PBEsol+SOC gives Al₃CoNb₂ in Cmmm a net magnetization of 0.10 μ_B/atom.
r²SCAN predicts that CoRh₂W in Ama2 has a net magnetization of 0.28 μ_B/atom.
LDA gives UFeSn in P-62m (remark: doubtful) a net magnetization of 0.36 μ_B/atom.
OFR2 predicts that MnZn₁₂ in Im3̄ has a net magnetization of 0.23 μ_B/atom.
LDA predicts that Fe₃Pt₈ in C2/m has a net magnetization of 0.99 μ_B/atom.
HSE gives Br₅MnSc in C2/c a net magnetization of 0.71 μ_B/atom.
r²SCAN predicts that MgLa2MoO6 in R-3 has a net magnetization of 0.20 μ_B/atom.
GGA-PBEsol predicts that Fe12GaGe3 in Imm2 (spins alternating (010) planes) has a net magnetization of 0.00 μ_B/atom.
GGA-PBEsol predicts that FeMoV in P4/nmm has a net magnetization of 0.51 μ_B/atom.
GGA-PBEsol predicts that FeRu₂ in I4/mmm has a net magnetization of 0.00 μ_B/atom.
MS-PBEl gives CFe₃Li in Pm3̄m a net magnetization of 1.04 μ_B/atom.
PBEsol+SOC predicts that Te₅V in Cmcm has a net magnetization of 0.17 μ_B/atom.
r²SCAN gives GdP₂Y in R3̄m (-2.4% biaxial strain in the (0001) plane) a net magnetization of 1.75 μ_B/atom.
r²SCAN predicts that LuCu2O4 in I41/a (-2% uniaxial strain along [001]) has a net magnetization of 0.14 μ_B/atom.
GGA-PBEsol predicts that Co₅IrNi in Cmmm (+3% biaxial strain in the (100) plane) has a net magnetization of 1.22 μ_B/atom.
GGA-PBEsol gives In₃Pd₂PtTi₃ in P6̄2m (+1.2% uniaxial strain along [0001]) a net magnetization of 0.13 μ_B/atom.
SCAN gives AlCo₈Nb₂Ta in R3m a net magnetization of 0.82 μ_B/atom.
r²SCAN predicts that Co₃Ir₃TaW in Amm2 has a net magnetization of 0.35 μ_B/atom.
r2SCAN+rVV10 gives CrH₅Ti in Immm a net magnetization of 0.42 μ_B/atom.
AM05 gives CoCu₂GaSe₄ in Fmm2 (spins parallel) a net magnetization of 0.32 μ_B/atom.
r2SCAN+rVV10 gives AuFePd₃ in Cmcm a net magnetization of 0.84 μ_B/atom.
GGA-PBEsol gives FeNiPd₂ in P2/m a net magnetization of 1.09 μ_B/atom.
rMS-RPBEl predicts that InFeGaF6 in C2 has a net magnetization of 0.44 μ_B/atom.
LDA predicts that Pb4MnSe4Te in I-4 has a net magnetization of 0.50 μ_B/atom.
r²SCAN gives Al₄Co₂Cu in C2/m a net magnetization of 0.32 μ_B/atom.
HSE gives Ni₂O₆TaV in R3 a net magnetization of 0.20 μ_B/atom.
BEEF-vdW predicts that UPO in P4/nmm has a net magnetization of 0.81 μ_B/atom.
HSEsol gives plutonium monoselenide in Pm3̄m a net magnetization of 2.99 μ_B/atom.
r²SCAN predicts that Y6FeAs2 in P-62m has a net magnetization of 0.25 μ_B/atom.
GGA-PBEsol gives Fe₆NiPt₅ in Immm (+1% biaxial strain in the (100) plane) a net magnetization of 1.60 μ_B/atom.
rVV10 gives Fe₂Ga₂Se₅ in P3̄m1 (remark: not the ground state) a net magnetization of 0.71 μ_B/atom.
HSE predicts that TiFe2Ga in P4/mmm (remark: doubtful) has a net magnetization of 0.75 μ_B/atom.